1. HfSSe (P3m1), atomically thin sheet, 2-layer: PBE+D3(BJ) conduction band minimum below the vacuum level 5.06 eV
2. rhombohedral LaAlO3, (11-20) surface plane, film 10.7 angstroms in thickness: r²SCAN+D3(BJ)-ATM conduction band minimum below the vacuum level 2.20 eV
3. AlTaO4 (Pbcn), (010) surface plane, film 11.3 angstroms in thickness: DFT-PBE conduction band minimum below the vacuum level 3.68 eV
4. rhombohedral SbI3 (R-3), sheet, 2 layers: rev-vdW-DF2 conduction band minimum below the vacuum level 4.20 eV
5. Hf3S4Se2, neutral S_Se (site 1 of 2) in a sheet, 27-site supercell: MS2 conduction band minimum below the vacuum level 5.06 eV
6. AlP, (110)-oriented slab, approx. thickness 10 Å, As instead of the outermost P: HSE06@PBE conduction band minimum below the vacuum level 4.42 eV
7. GaS (R-3m), sheet, 1 layer: DFT (LDA) conduction band minimum below the vacuum level 3.98 eV
8. wurtzite ZnTe, (11-20) surface plane, film 6.4 angstroms in thickness: HSE06@PBE conduction band minimum below the vacuum level 3.27 eV; vs measured: ZnTe (cubic, F-43m): electron affinity 3.53 eV (298 K)